DFT results

formula & space group & method & enthalpy of formation [eV per atom] \\
\hline
CuHgBeGaTe4 & I-4 & r2SCAN+rVV10 & -0.28 \\